Calculated properties

Ir₃Co (100) in Imm2, no. 44, t_film = 5.4 Å; HSE06 (remark: doubtful: it includes the strain energy of another functional's geometry); surface energy per unit area 3.13 J m-2
GaAl₂PSb₂ (100) in Imm2, no. 44, t_film = 10.5 Å; HSE06; VBM depth below vacuum 5.45 eV
MgTa₂Se₄ in Pnnm, no. 58; PBEsol; transverse sound velocity vt of the polycrystalline aggregate 2.416 km/s; Debye temperature (elastic) 293.8 K
WSe₆ICl₆ in P1̄, no. 2; r2SCAN+D3(BJ); unit-cell parameter a 6.675 Å; b 7.412 Å; unit-cell edge length c 8.000 Å
FeSeO₄ in Pmn2₁, no. 31, N_O (site 1 of 3), 12.5% N-doped; TASK (remark: not the ground state); net spin magnetic moment per cell 9 μB; maximum atom-resolved spin moment 4.082 μB
Li₂Ta₃N₅ in C2/m, no. 12, Nb_Ta (site 2 of 3), 5.56% Nb-doped; MS-B86bl; near-Fermi-level density of states (DOS, window half-width ≈ 0.4 eV) 0.136 states/eV per atom
VMo (101) in P4/nmm, no. 129, t_film = 10.9 Å; HSE06 (remark: doubtful: it includes the strain energy of another functional's geometry); surface energy per unit area 3.16 J m-2
TiHf₅NbC₇ in Cm, no. 8, V_Hf× (site 5 of 5), periodic cell with 42 atoms; HSE06; near-Fermi-level density of states (DOS, window half-width ≈ 0.4 eV) 0.280 states/eV per atom
Ag₄Cu (001) in C2/c, no. 15, t_film = 9.2 Å; MS-PBEl (remark: doubtful: it includes the strain energy of another functional's geometry); surface energy per unit area 0.86 J m-2
LaAuGa₂ in R3̄m, no. 166, In_Ga, 1 in every 16 substituted; HSE06; substitution energy E_sub 0.40 eV
AlB2-type TiB₂; HSE06; near-Fermi-level density of states (DOS, window half-width ≈ 0.4 eV) 0.110 states/eV per atom
ordered SnS₀.₂Te₀.₈ (112̄0) in R3̄m, no. 166, t_film = 8.8 Å; LDA; electron affinity χ 4.21 eV
β-Ta₂N; rev-vdW-DF2; near-Fermi-level density of states (DOS, window half-width ≈ 0.4 eV) 0.374 states/eV per atom
Au₅Ag₄In₆ in Cm, no. 8; vdW-DF-C09; near-Fermi-level density of states (DOS, window half-width ≈ 0.4 eV) 0.351 states/eV per atom
ScCu₄P₂ in P4₂/mnm, no. 136; r²SCAN; unit-cell parameter a 7.084 Å; unit-cell edge length c 3.698 Å
Ti₂WMoC₃ in P1, no. 1, Cr_Ti (site 2 of 2), 1 in every 8 substituted; BEEF-vdW (remark: doubtful: it includes the strain energy of another functional's geometry); substitution energy E_sub 2.17 eV
Mg₄CuZn (100) in I422, no. 97, t_film = 9.8 Å; HSE06; theoretical band-gap energy 0.00 eV
In3AlN2P2 in Amm2, neutral N vacancy (next to 4 In), 32-atom cell; r²SCAN; theoretical energy of the lowest unoccupied state relative to the highest occupied state 0.000 eV
ScInS3, Y substituting for Sc in a sheet, 1 in 4; HSE12s (remark: doubtful); electron affinity χ 4.00 eV
NiTi in Pnma, (100) surface, 10.2 Å film; HSE06; theoretical band-gap energy 0.00 eV [experiment: bulk NiTi (austenite, Pm-3m): band gap = 0 eV (metallic, no gap)]
Pt₂SnBi (112̄0) in P6̄m2, no. 187, t_film = 8.5 Å; HSE06; workfunction 4.52 eV
HfZr₂TiSi₄O₁₆ in P4̄m2, no. 115; MACE-MPA-0+D3(BJ) (machine-learned potential); formation energy from the elements -3.27 eV per atom
ZrTa3Al2C2 in P3m1, (11-20) surface, 7.8 Å film; PBEsol; near-Fermi-level density of states (DOS, window half-width ≈ 0.2 eV) 0.576 states/eV per atom
FeAl₆ in Cmcm, no. 63, Sc_Al (site 2 of 3), 1 in every 24 substituted; HSEsol; near-Fermi-level density of states (DOS, window half-width ≈ 0.4 eV) 0.245 states/eV per atom